DFT results

Within r2SCAN, the (100) face of AgAs₂Tb in Pnma (outermost layer Tb, subsurface As) is found to have a work function Φ of 3.11 eV.
The (0001) surface of TmAuIn in P-62m (ending in Au2In3 over Tm3Au) was studied in r2SCAN, where its work function Φ equals 4.39 eV.
Within r2SCAN, the (100) face of Cu₄InMg in F4̄3m (outermost layer half a plane of Mg, subsurface 2 Cu) is found to have a work function Φ of 3.95 eV.
Within r2SCAN, the (010) face of Au₂Ba₈PtRh in P2/m (outermost layer Ba₂Au, subsurface Ba₂Rh) is found to have a work function Φ of 2.42 eV.
Within r2SCAN, the (100) face of Ca₃In₄Ni₄ in I4̄3m (outermost layer 3 Ca, subsurface 2 Ni) is found to have a work function Φ of 2.85 eV.
Within r2SCAN, the (110) face of B₂MnW₂ in P4/mbm (outermost layer W, subsurface 2 Mn) is found to have a work function Φ of 4.58 eV.
The (110) face of AlAu₃Mg₂ in Cmmm (outermost layer half a plane of Au, subsurface Mg, Au and Al) was studied in r2SCAN, where its work function Φ equals 4.02 eV.
The (100) surface of YbPb in P4/mmm (ending in half a plane of Pb over Yb) was studied in r2SCAN, where its work function Φ equals 4.36 eV.
The (101̄1) face of HfN₂Sc₂ in R3̄m (outermost layer half a plane of Hf, subsurface Sc) was studied in r2SCAN, where its work function Φ equals 3.44 eV.
The (103) face of Ge₂LaMgPd in I4̄m2 (outermost layer Mg, subsurface Ge) was studied in r2SCAN, where its work function Φ equals 3.56 eV.
Within r2SCAN, the (101) face of AuNb₂Sn in I4/mmm (outermost layer Nb, subsurface Au) is found to have a work function Φ of 3.38 eV.
The (001) face of Mg₆Pd in Cmcm (outermost layer half a plane of Mg, subsurface 2 Mg) was studied in r2SCAN, where its work function Φ equals 3.74 eV.
The (110) face of Mn₃RuSc₂ in C2/m (outermost layer Mn, subsurface Sc) was studied in r2SCAN, where its work function Φ equals 3.45 eV.
The (110) surface of Ca2Ir2O7 in Fd-3m (ending in CaIrO3 over 2 O) was studied in r2SCAN, where its work function Φ equals 5.14 eV.
The (11-21) surface of MnRhAs in P-62m (ending in RhAs over Mn) was studied in r2SCAN, where its work function Φ equals 4.58 eV.
Within r2SCAN, the (110) face of Mg₂O₉V₄ in C2/c (outermost layer half a plane of Mg₂O₃, subsurface V₂O₃) is found to have a work function Φ of 3.63 eV.
The (001) face of Ge₂Ru₂Tb in I4/mmm (outermost layer Ge, subsurface 2 Ru) was studied in r2SCAN, where its work function Φ equals 4.99 eV.
The (101̄1) face of Ir₃S₈ in R3̄ (outermost layer S, subsurface S and 2 Ir) was studied in r2SCAN, where its work function Φ equals 4.88 eV.
The (111) face of B2 InPd (outermost layer half a plane of Pd, subsurface In) was studied in r2SCAN, where its work function Φ equals 4.43 eV.
Within r2SCAN, the (100) face of NiP₃W₂ in C2/m (outermost layer half a plane of P, subsurface 2 Ni) is found to have a work function Φ of 5.11 eV.
Within r2SCAN, the (001) face of Mn₃O₂Sb₂Sr₂ in I4/mmm (outermost layer half a plane of Sr, subsurface MnO₂) is found to have a work function Φ of 2.68 eV.
Within r2SCAN, the (001) surface of La2PdCu in Amm2 (ending in La over Pd) is found to have a work function Φ of 2.70 eV.
The (001) face of Ca₂InN in Cmcm (outermost layer Ca₂InN, subsurface Ca₂InN) was studied in r2SCAN, where its work function Φ equals 3.33 eV.
The (001) face of As₂CaRu₂ in I4/mmm (outermost layer As, subsurface 2 Ru) was studied in r2SCAN, where its work function Φ equals 4.81 eV.